{"formula": "amorphous In-Zn oxide (In:Zn = 5:1)", "case": "Zn atom (bonded to 5 O; 3.59 Å from the defect) at interstitial H (charge -1; as H on metal; nearest metals In at 1.9 Å, In at 2.0 Å, In at 2.9 Å, Zn at 3.1 Å and Zn at 3.4 Å)", "xc": "LAK on r²SCAN geometries", "remark": "such values missed their lab check; a learned potential made the glass; usually not the lowest form at this charge", "quadrupole coupling C_Q of ⁶⁷Zn [MHz]": 11.9}
{"formula": "InGaZnO4", "sg": "P2/m", "case": "Ga on Zn's site next to interstitial O, with its cations ordered, net spin 1 μB at charge 0 and 0 μB at charge -1", "xc": "HISS", "remark": "one charge is never the lowest (negative U); such values missed their lab check", "relaxation energy (charge 0, from the geometry of charge -1) [eV]": 1.46, "Huang Rhys factor (charge 0, from the geometry of charge -1)": 47, "effective phonon energy (charge 0, along the 0/-1 configuration coordinate) [meV]": 28, "relaxation energy (charge -1, from the geometry of charge 0) [eV]": 2.01, "Huang Rhys factor (charge -1, from the geometry of charge 0)": 62, "effective phonon energy (charge -1, along the 0/-1 configuration coordinate) [meV]": 30}
{"formula": "β-Ga2O3", "sg": "C2/m", "case": "defect pair of a substitutional calcium impurity at the gallium site and a substitutional aluminum impurity at the gallium site, charge 0, spin 1/2, on the Ga site with 6 O at a mean 2.00 Å and the Ga site with 6 O at a mean 2.00 Å, about C1 symmetry, nucleus: Ga with 4 O at 1.81 to 1.92 Å, 1.92 Å from the atom with the most spin", "xc": "hybrid DFT (HSE06)", "remark": "the isotropic part lacks core polarization", "principal ⁶⁹Ga hyperfine value (smallest in size) [MHz]": -66.1, "principal ⁶⁹Ga hyperfine value (middle in size) [MHz]": -70.5, "principal ⁶⁹Ga hyperfine value (largest in size) [MHz]": -73.2}
{"formula": "zinc-blende GaP", "sg": "F-43m", "case": "Os on Ga's site, charge 0, spin 1/2, about C3v symmetry, nucleus: P with 1 Os at 2.30 Å and 3 Ga at 2.37 Å, 2.3 Å from the atom with the most spin", "xc": "PBEsol on HSE06 geometries", "net spin on the atom (in its Voronoi cell) [electrons]": 0.108}
{"formula": "Mn_Ni substitution at the CSL Σ7 (321)[-111] symmetric tilt boundary in NiAl (CsCl structure)", "case": "1 solute atom per 0.92 nm²", "xc": "DFT (r2SCAN)", "remark": "not checked against measurements", "Rice-Wang change in the work of separation per solute atom (negative if embrittling) (solute at its most stable site on either fracture surface) [eV]": -0.15, "change in the work of separation per area (solute at its most stable site on either fracture surface) [J/m²]": -0.03, "free-surface segregation energy from a substitutional site in bulk NiAl (negative if bound) (solute at its most stable site on either fracture surface) [eV]": -0.70}
{"formula": "homogeneous gas reaction in which Pt(CH2CHCH2)2 oxidatively adds CH3OH to afford PtH(CH2CHCH2)2(CH3O)", "xc": "r²SCAN-D4//ωB97X-D3(BJ)", "remark": "the same calculation in ωB97M-V missed its lab check on transition metals' reaction enthalpies; a species has a lower, rearranged form", "reaction enthalpy at 298 K [kJ/mol]": 87.9}
{"formula": "amorphous SiO2 with one OH group to six Si (modelled as Si36O75H6)", "case": "one NO molecule, at one cell's lowest site, centred 3.14 Å from the nearest atom of the undisturbed glass, closest contact N to H 2.10 Å", "xc": "PBE0-D3(BJ) on r²SCAN+rVV10 geometries", "remark": "not checked against measurements; the glass is a bond-switching model; the search can miss sites where the gas takes an electron or reacts", "solution energy (from the free gas, negative if bound) [eV]": -0.32}
{"formula": "activated complex in the gas-phase protolytic reaction between MoF5 and N2H4 that yields Mo(NH2NH)F4 and HF", "case": "along the doublet reaction coordinate", "xc": "ωB97X-D3(BJ)", "magnitude of the imaginary frequency [cm-1]": 670, "total Hirshfeld charge on the first reactant's atoms [e]": -0.36, "net spin population on the first reactant's atoms": 0.99}